Within r²SCAN+U, the (10-12) ZnMnSnF6 surface (space group P-31c, no. 163) (terminated by 2 F, with F beneath, from the bulk band edges) is found to have an ionization potential of 6.02 eV.

the (11-1) AgCuCrF6 surface (space group C2/c, no. 15) (terminated by half a layer of Ag, with F and Cu beneath, from the bulk band edges) was studied in r²SCAN+U, where its ionization potential equals 6.16 eV.

the (01-11) Sr3MnSn2O9 surface (space group P-3m1, no. 164) (MnSn2O6-terminated, with Sr3O3 beneath, from the bulk band edges) was studied in hybrid DFT (HSE06), where its ionization potential equals 6.51 eV.

the (101) BaMgBiF surface (space group P4/nmm, no. 129) (Bi-terminated, with MgF beneath, from the bulk band edges) was studied in r²SCAN+rVV10, where its ionization potential equals 4.56 eV.

The (100) surface of Nd2Pt2O7 (space group Fd-3m) (ending in half a plane of Nd2Pt2 over O, from the bulk band edges) was studied in hybrid DFT (HSE06) (remark: 4f levels left out), where its ionization potential equals 4.02 eV.

the (010) TiVO4 surface (space group C2/m, no. 12) (TiVO4-terminated, with TiVO4 beneath, from the bulk band edges) was studied in hybrid DFT (HSE06), where its ionization potential equals 6.92 eV.

Within hybrid DFT (HSE06), the (001) inverse trirutile Cr2TeO6 surface (terminated by half a layer of TeO2, with CrO2 beneath, from the bulk band edges) is found to have an ionization potential of 7.17 eV.

the (100) BaIn2P2 surface (space group P21/m, no. 11) (In-terminated, with P beneath, from the bulk band edges) was studied in r²SCAN+rVV10, where its ionization potential equals 4.55 eV.